Computed values

| crystal | system | functional | remark | result |
|---|---|---|---|---|
| nitrogen vacancy (V_N) in the vicinity of the Si$_{2}$N$_{2}$O/Si(001) interface | 0.2 Å into the Si from interface 1, total charge +1, reaction: the N vacancy + H2 → 2 H on its cations | r2SCAN + harmonic transition-state theory | one path at one site in one model; only H's modes are counted; no tunnelling; not checked against measurements | hydrogen/deuterium rate ratio of the forward reaction at 125 °C 2.9; hydrogen/deuterium rate ratio of the forward reaction at 400 °C 2.3; k$_{H}$/k$_{D}$ for the reverse reaction at 125 °C 2.2; k$_{H}$/k$_{D}$ for the reverse reaction at 400 °C 1.7 |
| H interstitial near the amorphous SiO$_{2}$/amorphous InGaZnO$_{4}$ interface | 3.5 Å into the amorphous InGaZnO4 from interface 1, bonded to 1 O at charge +1, bonded to 1 Ga at charge -1 | TASK | one site in one model; shallow levels aren't counted | stable charge state across the a-InGaZnO$_{4}$ band gap 1 e |
| low-density amorphous InGaZnO$_{4}$ (5.53 g/cm³) | O atom (neighbours Ga at 1.85 Å (which has 4 O), Zn at 1.96 Å (4 O), In at 2.18 Å (5 O), Ga at 2.34 Å (4 O); 2.41 Å from the defect) at an O vacancy holding one H (charge +1; as H on metal; the missing O was bonded to 1 In, 1 Ga and 2 Zn; nearest metals Ga at 1.9 Å, Zn at 2.0 Å, In at 2.3 Å, Zn at 2.6 Å and Ga at 3.5 Å) | LAK ΔSCF on r2SCAN geometries | not checked against measurements; a learned potential made the glass; without the cell's charged background, about 0.2 eV higher per unit of positive charge | ΔE$_{B}$(O 1s) with respect to the pristine-film O average 0.09 eV |
| zinc-blende SiGe | silicon vacancy, an ordered alloy, net spin 3 μB at charge -1 and 2 μB at charge -2 | HSE06 + one-dimensional multiphonon theory | the spin is unsure; from an extrapolated curve; other routes probably dominate; such values missed their lab check badly, and real capture can be far faster | direct multiphonon hole capture cross-section at 300 K, charge state -2 6.7e-22 cm²; direct multiphonon hole capture cross-section at 450 K, charge state -2 1.3e-19 cm²; direct multiphonon hole capture coefficient at 300 K for the defect in charge state -2 1.2e-14 cm³/s; local Arrhenius activation energy of the cross-section for capturing a hole at charge -2, near 300 K 0.37 eV |
| lacunar spinel Ta$_{4}$GaSe$_{8}$ | r2SCAN structure | LAK + Boltzmann transport with a constant mean free path | not checked against measurements | three-axis-averaged transverse orbital Δρ/ρ(0) at Bℓ = 100 T nm (ℓ the mean free path) 0.86 %; three-axis-averaged transverse orbital Δρ/ρ(0) at Bℓ = 1000 T nm (ℓ the mean free path) 30 %; longitudinal orbital MR (three-axis average, field × mean free path = 100 T nm) 0.20 %; longitudinal orbital MR (three-axis average, field × mean free path = 1000 T nm) 3.0 % |
| MoOBr adsorbed on Si-terminated t-MoSi$_{2}$(112) | - | r2SCAN+rVV10//rev-vdW-DF2 | the same calculation in rev-vdW-DF2 missed its lab check on binding energies | harmonic Gibbs free energy of adsorption at 10 Pa and 200 °C -4.34 eV; harmonic Gibbs free energy of adsorption at 10 Pa and 300 °C -4.04 eV; harmonic Gibbs free energy of adsorption at 10 Pa and 400 °C -3.74 eV |
| thermal ALD of Mo on Mo(321) using CpMo(CO)2(η3-C3H5) followed by H$_{2}$O | doses: 10 Pa for 2 s then 100 Pa for 10 s, with 5 s purges | a mean-field microkinetic model on optB88-vdW//rev-vdW-DF2 (worse than guessing on published processes) | this model missed its lab check; every site acts as a step edge in the model; the precursor already loosens a ligand as it lands; the model has no sink for the precursor's carbon, so any that stays limits growth; saturation is unsure, as dense layers rebuild the surface; self-limited growth | net growth per cycle (GPC) of Mo at 400 °C 2.2 atoms/nm² |
| gas-phase reaction SnFBr$_{2}$⁻ → SnBr$_{2}$ + F⁻ | - | ωB97M-V//ωB97X-D3(BJ) | not checked against measurements | energy change on dissociation at 0 K 3.71 eV |